DFT (r2SCAN) run on low-density amorphous InGaZnO4 (5.53 g/cm³), O atom (bonded to 4 In; 3.24 Å from the defect) at an O vacancy holding two H (charge 0; as two H on metals; the missing O was bonded to 1 In, 1 Ga and 1 Zn; nearest metals Zn at 2.6 Å, In at 2.6 Å, Ga at 2.7 Å, Zn at 2.9 Å and Zn at 3.2 Å) (remark: such values missed their lab check; a learned potential made the glass) finished: ¹⁷O quadrupole coupling C_Q (eQV_zz/h) = 2.69 MHz, quadrupolar asymmetry parameter η_Q = 0.81